Relaxed structures from a DFT study of interstitial C near the interface of SiO2 on the polar faces of 4H-SiC (model 3)

They can include metastable forms and reference structures, such as a clean host or a free molecule. Learned potentials proposed many of the starting structures, and made any amorphous part.

A periodic cell (C183H16O124Si238), relaxed in HSE06:
561
Lattice="10.6704 11.089 0 -11.524 11.089 0 -0.2774 0.1456 26.3739" pbc="T T T"
C 4.106 4.466 0.638
C 3.291 7.453 0.585
C 3.704 15.591 0.597
C 2.844 18.583 0.599
C -0.965 3.008 0.748
C 5.529 9.62 0.694
C -5.599 9.659 0.69
C -0.418 11.15 0.732
C -3.499 11.882 0.658
C 7.609 11.866 0.692
C -6.506 12.612 0.738
C 4.616 12.612 0.726
C 1.504 13.288 0.735
C -4.404 14.845 0.708
C 6.724 14.853 0.677
C 0.038 0.052 0.769
C 1.955 2.18 0.783
C 1.153 5.217 0.761
C -1.796 5.966 0.807
C -4.782 6.716 0.763
C 6.31 6.691 0.786
C 0.339 8.181 0.779
C -2.589 8.966 0.823
C 8.532 8.962 0.821
C 2.498 10.42 0.825
C -1.402 14.109 0.752
C 0.729 16.307 0.757
C -2.228 17.053 0.795
C -0.087 19.258 0.811
C -8.692 10.412 0.853
Si 3.286 13.841 1.219
Si -2.241 4.242 1.334
Si 2.865 5.724 1.285
Si -6.086 7.947 1.301
Si 5.02 7.925 1.319
Si 2.047 8.663 1.329
Si -6.919 10.886 1.311
Si 4.243 10.875 1.32
Si 9.346 12.349 1.292
Si -1.772 12.362 1.288
Si -4.797 13.11 1.33
Si 6.32 13.117 1.322
Si -7.817 13.827 1.284
Si -2.686 15.333 1.337
Si -5.689 16.059 1.329
Si 5.43 16.071 1.299
Si 2.442 16.831 1.266
Si 0.725 3.495 1.36
Si -0.101 6.459 1.373
Si -3.068 7.199 1.364
Si -0.876 9.447 1.4
Si -3.924 10.184 1.359
Si 7.193 10.167 1.373
Si 0.291 14.594 1.365
Si -0.531 17.543 1.378
Si -3.495 18.285 1.36
Si 1.603 19.749 1.393
Si -1.288 20.53 1.425
Si -9.904 11.631 1.646
Si 1.203 11.619 1.575
C 0.748 3.499 3.248
C -2.238 4.238 3.226
C 2.886 5.727 3.19
C -3.08 7.213 3.242
C -6.086 7.942 3.199
C 5.012 7.935 3.211
C 2.051 8.674 3.227
C -3.929 10.162 3.235
C 7.178 10.155 3.247
C -6.931 10.885 3.218
C 4.199 10.889 3.221
C -1.797 12.365 3.204
C 9.306 12.363 3.214
C -4.796 13.105 3.214
C 6.311 13.112 3.209
C -7.804 13.845 3.197
C 3.293 13.851 3.153
C 0.317 14.591 3.246
C -2.673 15.327 3.228
C -5.67 16.063 3.214
C 5.436 16.068 3.191
C 2.461 16.819 3.178
C -3.505 18.3 3.243
C -0.093 6.465 3.254
C -0.916 9.429 3.276
C -0.525 17.546 3.26
C 1.615 19.754 3.275
C -1.341 20.512 3.299
C -9.91 11.629 3.433
C 1.195 11.63 3.375
Si 2.458 4.001 3.846
Si -3.519 5.473 3.842
Si 4.583 6.212 3.844
Si -4.373 8.432 3.848
Si -3.085 13.598 3.845
Si 8.018 13.6 3.846
Si -6.088 14.34 3.836
Si 5.011 14.343 3.814
Si 2.034 15.09 3.827
Si -3.951 16.562 3.848
Si 4.16 17.304 3.828
Si 0.311 1.793 3.92
Si -0.529 4.74 3.867
Si 1.616 6.953 3.863
Si -1.369 7.699 3.878
Si 6.727 8.429 3.857
Si -7.353 9.165 3.871
Si 3.751 9.17 3.861
Si 0.775 9.888 3.927
Si 8.886 10.65 3.883
Si -2.217 10.652 3.87
Si -5.222 11.382 3.854
Si 5.893 11.387 3.86
Si -8.181 12.133 3.906
Si 2.925 12.135 3.872
Si -0.11 12.878 3.896
Si -0.962 15.826 3.871
Si 1.185 18.03 3.875
Si -1.797 18.783 3.888
Si 0.343 20.972 3.96
C 2.463 4.002 5.743
C -3.518 5.474 5.735
C 4.588 6.216 5.737
C -4.374 8.428 5.74
C 6.724 8.427 5.748
C -5.22 11.38 5.745
C 5.884 11.383 5.748
C -3.085 13.6 5.739
C 8.015 13.602 5.741
C -6.08 14.342 5.73
C 5.017 14.344 5.714
C 2.039 15.089 5.729
C -3.946 16.563 5.741
C 4.163 17.305 5.725
C 0.322 1.789 5.796
C -0.522 4.743 5.758
C 1.616 6.957 5.756
C -1.374 7.698 5.766
C -7.356 9.171 5.762
C 3.742 9.172 5.754
C 0.767 9.902 5.803
C -2.226 10.646 5.76
C 8.873 10.646 5.772
C -8.194 12.132 5.786
C 2.905 12.134 5.76
C -0.101 12.872 5.776
C -0.951 15.828 5.76
C 1.186 18.037 5.766
C -1.802 18.783 5.776
C 0.337 20.988 5.829
Si 5.441 16.071 6.345
Si 0.759 3.516 6.391
Si -2.23 4.244 6.358
Si 2.889 5.724 6.377
Si -0.091 6.469 6.385
Si -3.086 7.2 6.363
Si -6.08 7.934 6.37
Si 5.016 7.936 6.373
Si 2.045 8.672 6.406
Si -0.948 9.416 6.404
Si -3.937 10.147 6.369
Si 7.162 10.147 6.376
Si -6.923 10.891 6.388
Si 4.176 10.894 6.377
Si -9.912 11.641 6.413
Si 1.19 11.641 6.396
Si -1.806 12.372 6.378
Si 9.289 12.373 6.389
Si -4.797 13.108 6.353
Si 6.301 13.112 6.35
Si -7.781 13.862 6.377
Si 3.317 13.861 6.363
Si 0.335 14.6 6.38
Si -2.659 15.331 6.36
Si -5.657 16.072 6.355
Si 2.464 16.808 6.373
Si -0.52 17.552 6.392
Si -3.514 18.288 6.372
Si 1.617 19.755 6.414
Si -1.378 20.502 6.419
C -2.222 4.249 8.237
C -3.079 7.203 8.245
C -4.8 13.106 8.232
C 6.297 13.108 8.231
C 3.309 13.86 8.244
C -2.65 15.336 8.239
C -5.66 16.074 8.238
C 5.438 16.073 8.23
C 0.764 3.514 8.277
C 2.884 5.726 8.266
C -0.086 6.477 8.274
C -6.084 7.931 8.256
C 5.012 7.934 8.26
C 2.038 8.677 8.294
C -0.947 9.42 8.295
C -3.936 10.139 8.253
C 7.16 10.139 8.261
C -6.932 10.89 8.265
C 4.166 10.892 8.259
C -9.918 11.643 8.302
C 1.182 11.642 8.29
C -1.803 12.368 8.252
C 9.292 12.368 8.261
C -7.789 13.862 8.254
C 0.338 14.601 8.268
C 2.459 16.812 8.262
C -0.514 17.564 8.279
C -3.508 18.291 8.253
C 1.611 19.762 8.3
C -1.377 20.507 8.306
Si -3.938 3.753 8.83
Si -4.366 14.842 8.833
Si 2.042 2.283 8.921
Si -0.948 3.003 8.874
Si 4.153 4.49 8.887
Si 1.183 5.241 8.912
Si -1.793 5.98 8.875
Si -4.785 6.711 8.86
Si 6.31 6.712 8.867
Si 3.308 7.44 8.921
Si 0.333 8.197 8.941
Si -2.649 8.914 8.913
Si -5.649 9.655 8.879
Si 5.447 9.658 8.883
Si -8.638 10.4 8.915
Si 2.461 10.403 8.912
Si -0.53 11.147 8.924
Si 10.564 11.146 8.933
Si -3.511 11.87 8.856
Si 7.584 11.87 8.861
Si -6.518 12.625 8.87
Si 4.579 12.625 8.866
Si 1.617 13.371 8.913
Si -1.374 14.091 8.87
Si 3.728 15.576 8.882
Si 0.757 16.327 8.908
Si -2.222 17.068 8.88
Si 2.883 18.525 8.919
Si -0.095 19.284 8.947
Si -3.078 20.003 8.923
C -3.934 3.755 10.691
C -4.777 6.715 10.735
C -3.518 11.858 10.725
C 7.577 11.858 10.73
C -6.53 12.624 10.749
C 4.568 12.625 10.748
C -1.374 14.082 10.746
C -4.361 14.845 10.693
C -5.205 17.805 10.741
C -0.115 0.066 10.84
C -0.947 2.993 10.75
C 4.144 4.491 10.778
C 1.177 5.244 10.809
C -1.776 5.985 10.758
C 3.299 7.435 10.828
C -2.639 8.904 10.823
C -5.653 9.65 10.76
C 5.443 9.651 10.766
C -8.643 10.406 10.805
C 2.457 10.408 10.806
C -0.539 11.156 10.833
C -9.478 13.379 10.825
C 1.62 13.38 10.82
C 3.719 15.578 10.773
C 0.75 16.332 10.806
C -2.204 17.073 10.762
C 2.873 18.522 10.825
C -3.068 19.994 10.833
C 0.338 8.213 10.86
C -0.09 19.3 10.864
Si -2.215 4.249 11.3
Si -5.222 4.986 11.292
Si -4.801 13.111 11.27
Si 6.295 13.111 11.273
Si -2.642 15.337 11.302
Si -5.65 16.076 11.297
Si 0.739 3.519 11.406
Si -3.072 7.159 11.425
Si -6.072 7.919 11.378
Si 5.024 7.92 11.384
Si -3.941 10.138 11.373
Si 7.155 10.14 11.383
Si -6.927 10.891 11.379
Si 4.173 10.894 11.386
Si -9.918 11.65 11.433
Si 1.18 11.652 11.431
Si -1.856 12.384 11.418
Si 9.239 12.384 11.424
Si 0.312 14.608 11.404
Si -3.5 18.248 11.432
Si 2.871 5.705 11.472
Si -0.085 6.482 11.458
Si -9.046 8.698 11.487
Si 2.051 8.701 11.488
Si -0.947 9.44 11.507
Si -7.762 13.87 11.464
Si 3.335 13.869 11.462
Si 2.445 16.793 11.467
Si -0.513 17.568 11.459
Si -1.374 20.528 11.513
C -2.189 4.262 13.119
C -5.242 4.994 13.105
C -4.808 13.089 13.077
C 6.289 13.091 13.08
C -2.615 15.349 13.123
C -5.669 16.082 13.11
C -6.068 7.887 13.248
C -3.956 10.113 13.243
C 0.708 3.527 13.285
C -3.069 7.111 13.348
C 5.028 7.887 13.255
C 7.141 10.115 13.256
C -6.911 10.886 13.258
C 4.193 10.891 13.27
C -9.918 11.686 13.314
C 1.179 11.688 13.313
C -1.914 12.398 13.341
C 9.182 12.398 13.347
C 0.281 14.617 13.283
C 2.862 5.684 13.429
C -0.062 6.496 13.377
C -9.015 8.729 13.419
C 2.082 8.732 13.423
C -7.728 13.877 13.441
C 3.369 13.877 13.441
C 2.436 16.773 13.423
C -0.489 17.583 13.378
C -3.497 18.199 13.355
C -0.945 9.469 13.467
C -1.369 20.556 13.471
Si -5.205 11.422 13.745
Si 0.238 1.804 13.832
Si -2.816 2.664 13.844
Si -4.356 8.356 13.824
Si 6.741 8.356 13.832
Si 5.901 11.43 13.767
Si -0.189 12.895 13.83
Si -3.243 13.75 13.842
Si 4.205 17.235 13.843
Si -0.585 4.769 13.88
Si -3.562 5.271 13.861
Si 4.631 6.145 13.851
Si -7.239 9.165 13.949
Si -8.163 12.119 13.906
Si 2.934 12.119 13.911
Si -5.875 14.395 13.872
Si 5.223 14.398 13.872
Si -1.012 15.859 13.887
Si -3.989 16.357 13.865
Si 2.389 3.921 14.031
Si 1.649 7.007 14.032
Si -1.385 7.691 14.002
Si 3.858 9.169 13.954
Si -2.323 10.671 13.982
Si 8.778 10.668 13.991
Si 1.962 15.011 14.027
Si 1.223 18.094 14.026
Si -1.81 18.779 14.005
Si -10.289 10.002 14.059
Si 0.804 10.004 14.057
C -3.935 3.739 15.084
C -4.363 14.823 15.084
O 0.09 1.878 15.443
O -4.385 8.257 15.448
O -5.104 11.628 15.358
O 6.036 11.66 15.382
O -0.343 12.977 15.441
O -0.895 4.84 15.509
O -6.246 5.949 15.451
O 4.849 5.941 15.461
H -1.406 7.663 15.483
O 6.71 8.252 15.456
O -8.103 11.936 15.527
O 2.991 11.931 15.534
O -1.321 15.936 15.52
H -1.829 18.75 15.487
O -6.863 9.137 15.579
O 4.235 9.147 15.583
O -2.653 10.696 15.614
O 8.461 10.683 15.625
O 2.049 3.643 15.661
O 1.765 7.214 15.67
O -10.084 10.255 15.702
O 1.002 10.259 15.701
O 1.623 14.736 15.658
O 1.34 18.302 15.661
H -3.933 3.735 16.168
H -4.36 14.815 16.168
Si -4.01 11.108 16.42
Si 7.116 11.104 16.448
Si 1.013 2.658 16.506
Si -5.54 8.741 16.472
Si 5.555 8.744 16.476
Si 0.585 13.754 16.503
Si -9.127 11.266 16.581
Si 1.957 11.267 16.585
Si 4.28 17.137 17.045
Si -0.589 4.893 17.094
Si 4.703 6.05 17.055
Si -1.006 15.988 17.105
Si 1.854 6.772 17.225
Si 1.436 17.866 17.216
O -4.795 9.948 17.257
O 6.302 9.949 17.26
O -9.819 12.547 17.32
O 1.271 12.553 17.317
O -3.684 12.33 17.401
O 0.005 3.442 17.497
O 0.581 5.885 17.488
O 3.17 5.893 17.477
O -5.869 7.525 17.484
O 5.215 7.531 17.486
O 7.495 12.27 17.48
O -0.413 14.537 17.504
O 0.163 16.983 17.491
O 2.748 16.982 17.468
O -8.376 10.54 17.798
O 2.681 10.542 17.817
O -6.029 15.946 17.776
O 5.059 15.928 17.751
O -1.775 5.498 18.022
O -2.176 16.576 18.063
O 1.813 7.851 18.429
O 1.408 18.954 18.41
Si -3.956 12.765 18.907
Si 7.165 12.754 18.964
O -4.485 14.287 19.007
O 6.571 14.253 18.977
Si -5.799 15.212 19.193
Si 5.263 15.18 19.165
Si -1.483 6.269 19.446
O -0.598 7.644 19.44
Si -8.495 10.539 19.411
Si 2.542 10.55 19.43
O -0.993 18.746 19.436
Si -1.906 17.391 19.467
O -5.041 11.799 19.637
O -7.056 14.295 19.638
O 4.001 14.264 19.596
Si 0.901 8.213 19.732
O 6.102 11.766 19.696
O -2.54 12.624 19.674
Si 0.506 19.317 19.719
O -9.912 9.836 19.838
O 1.133 9.825 19.848
O 8.546 12.741 19.807
O -7.236 9.632 19.904
O 3.801 9.653 19.928
O -2.934 6.667 20.013
O -8.443 12.038 20.034
O -3.366 17.853 19.953
O 2.584 12.048 20.061
O -5.152 5.223 20.282
O -5.529 16.351 20.302
O -0.689 5.173 20.353
O 5.859 7.92 20.468
O -1.188 16.334 20.471
O -5.21 7.865 20.557
Si -7.686 13.283 20.747
Si 3.377 13.291 20.743
Si -4.761 17.702 20.739
Si -4.341 6.522 20.783
Si -6.297 8.965 21.041
Si 4.754 8.961 21.031
O 1.357 7.614 21.181
O 0.964 18.721 21.165
Si -5.249 11.736 21.253
Si 5.823 11.712 21.303
Si -2.43 12.664 21.275
Si 8.585 12.833 21.414
O 4.565 12.658 21.643
O -5.474 10.201 21.716
O -6.507 12.651 21.661
O -8.637 14.124 21.737
O -1.787 14.051 21.706
O 2.456 14.186 21.721
Si -0.76 4.529 21.829
O 5.549 10.183 21.757
O -1.739 3.248 21.854
O -1.531 11.47 21.867
O -3.925 12.422 21.886
Si -1.167 15.515 21.859
O 3.812 8.108 22.017
O 9.671 11.822 22.039
O 7.138 12.361 21.992
O 2.785 5.669 22.095
O -7.278 8.209 22.066
O 2.444 16.838 22.101
Si 2.479 7.25 22.294
O -4.42 17.542 22.313
Si 2.072 18.404 22.303
O 0.668 4.14 22.444
O -4.017 6.256 22.351
O 0.295 15.4 22.505
Si 2.269 4.23 22.623
Si 1.903 15.404 22.623
O -1.435 5.65 22.767
O -2.117 16.265 22.901
O -2.233 9.403 23.277
O 8.769 9.694 23.297
Si -2.873 5.897 23.423
Si -1.668 10.915 23.366
Si -3.369 17.082 23.435
Si 9.497 11.127 23.477
O 2.073 7.532 23.877
O 1.597 18.713 23.86
O -11.224 11.09 24.135
O -0.227 11.143 24.054
O 2.663 4.129 24.206
O 2.344 15.3 24.192
O -2.72 18.369 24.154
O -2.667 11.7 24.344
O -3.2 4.678 24.406
O -2.688 7.138 24.416
Si -3.365 19.804 24.43
Si -3.067 8.676 24.455
O -4.666 8.806 24.493
O 8.595 11.989 24.498
O 6.571 8.531 24.613
O 4.919 15.355 24.604
O -4.097 16.252 24.591
O 4.11 8.896 24.668
O -7.171 9.164 24.712
O 6.048 10.982 24.666
O -5.31 11.274 24.729
O 6.518 13.42 24.718
O -4.135 13.638 24.677
O -6.332 14.94 24.695
O 4.117 6.248 24.767
O 3.653 17.547 24.776
O 2.865 11.103 24.954
Si 3.886 4.684 25.136
Si 3.247 7.593 25.051
Si -7.938 7.77 25.063
Si 3.523 15.96 25.107
Si 5.452 9.583 25.217
Si -5.768 9.78 25.206
Si 7.147 12.045 25.217
Si -3.975 12.119 25.174
Si 6.348 14.926 25.194
Si -4.81 14.972 25.239
Si 0.26 11.613 25.509
Si -10.7 11.497 25.594
O 0.788 13.197 25.713
O 1.375 1.972 25.756
O -2.512 9.328 25.813
O -9.361 10.556 25.82
C 1.986 10.904 25.773
O -2.873 20.45 25.821
H -1.205 3.178 26.025
H 0.827 5.348 26.037
H -5.036 6.87 26.042
H -6.792 12.745 26.015
H 4.353 12.705 26.004
H -1.641 14.289 26.03
H 0.39 16.435 26.034
H -2.051 6.127 26.092
H 6.058 6.827 26.067
H 0.03 8.321 26.056
H -2.474 17.218 26.079
H -0.364 19.421 26.089
